According to DFT-PBEsol, TbTi2Ga4 in I4/mmm, No. 139 has a shear modulus of elasticity of 63 GPa and a tensile modulus of 158 GPa. According to DFT (r2SCAN), Ba3CrSe5 in P6_3/mcm, No. 193 has a plasma energy (minimum over polarisation directions) of 0.04 eV, an intermediate-to-maximum principal plasma frequency ratio of 0.01, a flat-surface solar absorptance of 70 %, a daylight transmittance at a film thickness of 10 nm of 73 %, a plasmonic FOM (−Re ε/Im ε) at 633 nm of 0.00 and a reflectance R at λ = 633 nm of 22 %. According to Boltzmann equation in r2SCAN, ZnTiNb2O8 in P2, No. 3 (temperature: 300) has a Tr(κL)/3 at 300 K from DFT (r2SCAN) and the Boltzmann transport equation of 4.01 W m⁻¹ K⁻¹, a minimum over directions of the r2SCAN lattice thermal conductivity (LTC) at 300 K of 2.53 W m⁻¹ K⁻¹, a lattice thermal conductivity anisotropy ratio κ_max/κ_min at 300 K (BTE, r2SCAN) of 1.96, an average phonon broadening relative to mode frequency at 300 K from the BTE with the r2SCAN functional of 3.26 % and a relative coherence contribution to the lattice thermal conductivity at 300 K (BTE, r2SCAN) of 15.19 %. According to DFT (r2SCAN), CaRh in Cmcm, No. 63 has a volume per atom of 24.0 Å³/atom.